First-principles data

Formula	Case	Method	Remark	Result
indium gallium oxide (amorphous, 1 In per 5 Ga)	O atom (neighbours Ga at 1.82 Å (which has 5 O), Ga at 2.07 Å (6 O), In at 2.08 Å (5 O)), defect-free, quenched sample 1, 1 eV broadening, energy scale calibrated to ZnO's measured peak	LAK with a full core hole on r2SCAN geometries	not checked against measurements; a learned potential made the glass	O K-edge absorption cross section at the 1st of 2 peaks 0.78 Mb; O K-edge absorption cross section at the 2nd of 2 peaks 1.12 Mb
gallium zinc oxide (amorphous, 1 Ga per 5 Zn)	O atom (of a hydroxyl; neighbours Zn at 1.97 Å (which has 4 O), Zn at 2.04 Å (4 O), Zn at 2.12 Å (5 O); H at 0.987 Å; 0.99 Å from the defect) at interstitial H (charge +1; as a hydroxyl; nearest metals Zn at 2.4 Å, Zn at 2.4 Å, Zn at 2.5 Å, Zn at 2.5 Å and Zn at 2.7 Å), 1 eV broadening, energy scale calibrated to ZnO's measured peak	r2SCAN with half a core hole	not checked against measurements; a learned potential made the glass	O K-edge absorption cross section at the 1st of 3 peaks 1.34 Mb; O K-edge absorption cross section at the 2nd of 3 peaks 1.32 Mb; peak absorption cross section σ_peak at the oxygen K edge (3rd peak out of 3) 0.47 Mb
amorphous oxide with a metal composition of In:Ga:Zn = 2:1:1	O atom (neighbours In at 2.04 Å (which has 4 O), Zn at 2.07 Å (4 O), In at 2.10 Å (6 O), In at 2.11 Å (6 O)), defect-free, quenched sample 7, 1 eV broadening, energy scale calibrated to ZnO's measured peak	r2SCAN with a full core hole	not checked against measurements; a learned potential made the glass	O K-edge absorption cross section at the 1st of 3 peaks 0.83 Mb; O K-edge absorption cross section at the 2nd of 3 peaks 0.92 Mb; peak absorption cross section σ_peak at the oxygen K edge (3rd peak out of 3) 0.40 Mb
amorphous oxide with a metal composition of In:Ga:Zn = 3:2:1	O atom (neighbours Ga at 1.94 Å (which has 4 O), In at 2.13 Å (5 O), In at 2.17 Å (4 O), In at 2.24 Å (6 O)), defect-free, quenched sample 2, 1 eV broadening, energy scale calibrated to ZnO's measured peak	r2SCAN with a full core hole	not checked against measurements; a learned potential made the glass	O K-edge absorption cross section at the 1st of 3 peaks 0.96 Mb; O K-edge absorption cross section at the 2nd of 3 peaks 1.30 Mb; peak absorption cross section σ_peak at the oxygen K edge (3rd peak out of 3) 0.37 Mb
amorphous oxide with a metal composition of In:Ga:Zn = 2:1:3	O atom (of a hydroxyl; neighbours Zn at 2.03 Å (which has 4 O), In at 2.16 Å (5 O), In at 2.41 Å (6 O); H at 1.019 Å; 1.02 Å from the defect) at interstitial H (charge +1; as a hydroxyl; nearest metals Zn at 2.4 Å, Zn at 2.4 Å, In at 2.7 Å, In at 2.8 Å and In at 2.8 Å), 1 eV broadening, energy scale calibrated to ZnO's measured peak	r2SCAN with half a core hole	not checked against measurements; a learned potential made the glass	O K-edge absorption cross section at the 1st of 2 peaks 0.75 Mb; O K-edge absorption cross section at the 2nd of 2 peaks 1.79 Mb
amorphous oxide with a metal composition of In:Ga:Zn = 1:3:2	O atom (of a hydroxyl; neighbours Ga at 1.88 Å (which has 4 O), In at 2.14 Å (5 O); H at 1.007 Å; 1.01 Å from the defect) at interstitial H (charge +1; as a hydroxyl; nearest metals Ga at 2.4 Å, In at 2.7 Å, In at 2.7 Å, Ga at 3.0 Å and Zn at 3.3 Å), 1 eV broadening, energy scale calibrated to ZnO's measured peak	r2SCAN with a full core hole	not checked against measurements; a learned potential made the glass	O K-edge absorption cross section at the 1st of 3 peaks 0.69 Mb; O K-edge absorption cross section at the 2nd of 3 peaks 0.97 Mb; peak absorption cross section σ_peak at the oxygen K edge (3rd peak out of 3) 1.54 Mb
indium zinc oxide (amorphous, 1 In per 3 Zn)	O atom (neighbours Zn at 1.98 Å (which has 4 O), Zn at 2.02 Å (4 O), In at 2.17 Å (5 O), In at 2.37 Å (6 O)), defect-free, quenched sample 6, 1 eV broadening, energy scale calibrated to ZnO's measured peak	r2SCAN with a full core hole	not checked against measurements; a learned potential made the glass	O K-edge absorption cross section at the 1st of 3 peaks 0.92 Mb; O K-edge absorption cross section at the 2nd of 3 peaks 0.88 Mb; peak absorption cross section σ_peak at the oxygen K edge (3rd peak out of 3) 0.42 Mb
amorphous oxide with a metal composition of In:Ga:Zn = 2:3:1	O atom (neighbours Ga at 1.83 Å (which has 4 O), Zn at 1.93 Å (4 O), Zn at 2.02 Å (4 O), Zn at 2.19 Å (5 O)), defect-free, quenched sample 2, 1 eV broadening, energy scale calibrated to ZnO's measured peak	LAK with a full core hole on r2SCAN geometries	not checked against measurements; a learned potential made the glass	O K-edge absorption cross section at the 1st of 2 peaks 1.39 Mb; O K-edge absorption cross section at the 2nd of 2 peaks 0.36 Mb
gallium zinc oxide (amorphous, 1 Ga per 1 Zn)	O atom (neighbours Ga at 1.89 Å (which has 5 O), Ga at 1.97 Å (4 O), Zn at 2.05 Å (4 O), Zn at 2.11 Å (4 O)), defect-free, quenched sample 7, 1 eV broadening, energy scale calibrated to ZnO's measured peak	r2SCAN with a full core hole	not checked against measurements; a learned potential made the glass	O K-edge absorption cross section at the 1st of 3 peaks 1.00 Mb; O K-edge absorption cross section at the 2nd of 3 peaks 0.95 Mb; peak absorption cross section σ_peak at the oxygen K edge (3rd peak out of 3) 1.06 Mb
a-InGaZnO4 model prepared by cooling at 270 K/ps	O atom (neighbours Zn at 1.89 Å (which has 4 O), Zn at 1.94 Å (4 O), Zn at 2.08 Å (5 O), In at 2.11 Å (6 O)), defect-free, quenched sample 7, 1 eV broadening, energy scale calibrated to ZnO's measured peak	r2SCAN with half a core hole	not checked against measurements; a learned potential made the glass	O K-edge absorption cross section at the 1st of 4 peaks 0.85 Mb; O K-edge absorption cross section at the 2nd of 4 peaks 0.86 Mb; peak absorption cross section σ_peak at the oxygen K edge (3rd peak out of 4) 1.12 Mb; O K-edge XAS intensity at the top of peak 4 of 4 (as a cross section) 0.58 Mb
indium zinc oxide (amorphous, 1 In per 2 Zn)	O atom (neighbours Zn at 1.86 Å (which has 4 O), Zn at 1.90 Å (4 O), Zn at 1.90 Å (4 O)), defect-free, quenched sample 6, 1 eV broadening, energy scale calibrated to ZnO's measured peak	r2SCAN with a full core hole	not checked against measurements; a learned potential made the glass	O K-edge absorption cross section at the 1st of 3 peaks 0.90 Mb; O K-edge absorption cross section at the 2nd of 3 peaks 0.77 Mb; peak absorption cross section σ_peak at the oxygen K edge (3rd peak out of 3) 0.55 Mb
amorphous oxide with a metal composition of In:Ga:Zn = 1:4:1	O atom (neighbours Ga at 1.81 Å (which has 4 O), Zn at 1.89 Å (4 O), Zn at 1.98 Å (5 O)), defect-free, quenched sample 5, 1 eV broadening, energy scale calibrated to ZnO's measured peak	r2SCAN with a full core hole	not checked against measurements; a learned potential made the glass	O K-edge absorption cross section at the 1st of 4 peaks 1.12 Mb; O K-edge absorption cross section at the 2nd of 4 peaks 0.80 Mb; peak absorption cross section σ_peak at the oxygen K edge (3rd peak out of 4) 0.46 Mb; O K-edge XAS intensity at the top of peak 4 of 4 (as a cross section) 0.36 Mb
indium gallium oxide (amorphous, 1 In per 2 Ga)	O atom (neighbours Ga at 1.82 Å (which has 4 O), In at 2.11 Å (6 O), In at 2.14 Å (6 O); 3.88 Å from the defect) at an O vacancy (charge 0; the missing O was bonded to 1 In and 2 Ga; nearest metals Ga at 1.6 Å, Ga at 1.8 Å, In at 2.2 Å, Ga at 3.2 Å and Ga at 3.5 Å), 1 eV broadening, energy scale calibrated to ZnO's measured peak	r2SCAN with a full core hole	not checked against measurements; a learned potential made the glass	O K-edge absorption cross section at the 1st of 3 peaks 1.16 Mb; O K-edge absorption cross section at the 2nd of 3 peaks 0.81 Mb; peak absorption cross section σ_peak at the oxygen K edge (3rd peak out of 3) 0.80 Mb
amorphous In-Zn oxide (In:Zn = 2:1)	O atom (neighbours In at 2.08 Å (which has 5 O), In at 2.12 Å (6 O), In at 2.18 Å (6 O)), defect-free, quenched sample 8, 1 eV broadening, energy scale calibrated to ZnO's measured peak	r2SCAN with half a core hole	not checked against measurements; a learned potential made the glass	O K-edge absorption cross section at the 1st of 3 peaks 0.96 Mb; O K-edge absorption cross section at the 2nd of 3 peaks 0.82 Mb; peak absorption cross section σ_peak at the oxygen K edge (3rd peak out of 3) 0.84 Mb
amorphous-phase In2O3	O atom (neighbours In at 2.08 Å (which has 5 O), In at 2.16 Å (5 O), In at 2.23 Å (5 O), In at 2.24 Å (4 O); 2.61 Å from the defect) at an O vacancy (charge 0; the missing O was bonded to 4 In; nearest metals In at 1.7 Å, In at 2.0 Å, In at 2.3 Å, In at 2.7 Å and In at 3.4 Å), 1 eV broadening, energy scale calibrated to ZnO's measured peak	r2SCAN with a full core hole	not checked against measurements; a learned potential made the glass	O K-edge absorption cross section at the 1st of 4 peaks 1.30 Mb; O K-edge absorption cross section at the 2nd of 4 peaks 0.52 Mb; peak absorption cross section σ_peak at the oxygen K edge (3rd peak out of 4) 0.70 Mb; O K-edge XAS intensity at the top of peak 4 of 4 (as a cross section) 0.41 Mb
amorphous In-Ga-Zn oxide (In:Ga:Zn = 2:1:2)	O atom (neighbours Ga at 1.89 Å (which has 5 O), Zn at 1.90 Å (4 O), Zn at 1.91 Å (5 O); 3.95 Å from the defect) at an O vacancy (charge 0; the missing O was bonded to 1 In and 3 Zn; nearest metals Zn at 1.5 Å, In at 1.9 Å, Zn at 2.3 Å, Zn at 2.5 Å and Zn at 3.7 Å), 1 eV broadening, energy scale calibrated to ZnO's measured peak	LAK with a full core hole on r2SCAN geometries	not checked against measurements; a learned potential made the glass	O K-edge absorption cross section at the 1st of 5 peaks 0.90 Mb; O K-edge absorption cross section at the 2nd of 5 peaks 0.95 Mb; peak absorption cross section σ_peak at the oxygen K edge (3rd peak out of 5) 0.65 Mb; O K-edge XAS intensity at the top of peak 4 of 5 (as a cross section) 0.56 Mb; O K-edge XAS intensity at the top of peak 5 of 5 (as a cross section) 0.40 Mb
indium gallium oxide (amorphous, 2 In per 1 Ga)	O atom (neighbours Ga at 1.87 Å (which has 4 O), Ga at 1.91 Å (4 O), In at 2.33 Å (6 O), In at 2.37 Å (7 O); 3.96 Å from the defect) at an O vacancy (charge 0; the missing O was bonded to 3 In and 1 Ga; nearest metals In at 2.0 Å, In at 2.1 Å, In at 2.1 Å, Ga at 2.3 Å and Ga at 4.0 Å), 1 eV broadening, energy scale calibrated to ZnO's measured peak	LAK with a full core hole on r2SCAN geometries	not checked against measurements; a learned potential made the glass; it may ionize in a larger cell	O K-edge absorption cross section at the 1st of 4 peaks 1.03 Mb; O K-edge absorption cross section at the 2nd of 4 peaks 1.09 Mb; peak absorption cross section σ_peak at the oxygen K edge (3rd peak out of 4) 0.50 Mb; O K-edge XAS intensity at the top of peak 4 of 4 (as a cross section) 0.45 Mb
amorphous oxide with a metal composition of In:Ga:Zn = 4:2:3	O atom (neighbours Ga at 1.84 Å (which has 4 O), Ga at 1.86 Å (4 O), In at 2.12 Å (6 O)), defect-free, quenched sample 5, 1 eV broadening, energy scale calibrated to ZnO's measured peak	LAK with a full core hole on r2SCAN geometries	not checked against measurements; a learned potential made the glass	O K-edge absorption cross section at the 1st of 2 peaks 0.73 Mb; O K-edge absorption cross section at the 2nd of 2 peaks 1.03 Mb
amorphous oxide with a metal composition of In:Ga:Zn = 3:1:1	O atom (neighbours Ga at 1.86 Å (which has 4 O), In at 2.14 Å (6 O), Zn at 2.15 Å (5 O), In at 2.17 Å (6 O)), defect-free, quenched sample 8, 1 eV broadening, energy scale calibrated to ZnO's measured peak	r2SCAN with half a core hole	not checked against measurements; a learned potential made the glass	O K-edge absorption cross section at the 1st of 2 peaks 1.04 Mb; O K-edge absorption cross section at the 2nd of 2 peaks 1.16 Mb
amorphous In-Ga-Zn oxide (In:Ga:Zn = 1:1:4)	O atom (neighbours Zn at 1.99 Å (which has 4 O), Zn at 2.07 Å (3 O), In at 2.11 Å (5 O), In at 2.22 Å (6 O); 3.22 Å from the defect) at an O vacancy (charge 0; the missing O was bonded to 4 Zn; nearest metals Zn at 1.6 Å, Zn at 1.7 Å, Zn at 1.8 Å, Zn at 1.8 Å and Ga at 3.5 Å), 1 eV broadening, energy scale calibrated to ZnO's measured peak	r2SCAN with a full core hole	not checked against measurements; a learned potential made the glass	O K-edge absorption cross section at the 1st of 3 peaks 1.00 Mb; O K-edge absorption cross section at the 2nd of 3 peaks 0.70 Mb; peak absorption cross section σ_peak at the oxygen K edge (3rd peak out of 3) 0.50 Mb
amorphous-phase Ga2O3	O atom (of a hydroxyl; neighbours Ga at 1.90 Å (which has 5 O), Ga at 2.10 Å (6 O); H at 0.973 Å; 0.97 Å from the defect) at interstitial H (charge +1; as a hydroxyl; nearest metals Ga at 2.3 Å, Ga at 2.6 Å, Ga at 2.7 Å, Ga at 2.7 Å and Ga at 2.9 Å), 1 eV broadening, energy scale calibrated to ZnO's measured peak	LAK with a full core hole on r2SCAN geometries	not checked against measurements; a learned potential made the glass	O K-edge absorption cross section at the 1st of 2 peaks 1.88 Mb; O K-edge absorption cross section at the 2nd of 2 peaks 1.05 Mb
amorphous oxide with a metal composition of In:Ga:Zn = 5:1:6	O atom (neighbours Zn at 1.90 Å (which has 4 O), In at 2.13 Å (6 O), In at 2.17 Å (6 O), In at 2.40 Å (6 O)), defect-free, quenched sample 7, 1 eV broadening, energy scale calibrated to ZnO's measured peak	r2SCAN with half a core hole	not checked against measurements; a learned potential made the glass	O K-edge absorption cross section at the 1st of 3 peaks 1.02 Mb; O K-edge absorption cross section at the 2nd of 3 peaks 1.07 Mb; peak absorption cross section σ_peak at the oxygen K edge (3rd peak out of 3) 0.38 Mb
indium zinc oxide (amorphous, 1 In per 5 Zn)	O atom (of a hydroxyl; neighbours Zn at 1.99 Å (which has 4 O), Zn at 2.15 Å (4 O), Zn at 2.18 Å (5 O); H at 0.997 Å; 1.0 Å from the defect) at interstitial H (charge +1; as a hydroxyl; nearest metals Zn at 2.2 Å, Zn at 2.4 Å, Zn at 2.6 Å, Zn at 2.7 Å and In at 2.8 Å), 1 eV broadening, energy scale calibrated to ZnO's measured peak	r2SCAN with a full core hole	not checked against measurements; a learned potential made the glass	O K-edge absorption cross section at the 1st of 2 peaks 1.47 Mb; O K-edge absorption cross section at the 2nd of 2 peaks 1.19 Mb
amorphous Ga-Zn oxide (Ga:Zn = 2:1)	O atom (neighbours Ga at 1.82 Å (which has 4 O), Ga at 1.83 Å (4 O), Zn at 2.03 Å (4 O)), defect-free, quenched sample 3, 1 eV broadening, energy scale calibrated to ZnO's measured peak	r2SCAN with half a core hole	not checked against measurements; a learned potential made the glass	O K-edge absorption cross section at the 1st of 3 peaks 1.14 Mb; O K-edge absorption cross section at the 2nd of 3 peaks 0.83 Mb; peak absorption cross section σ_peak at the oxygen K edge (3rd peak out of 3) 0.54 Mb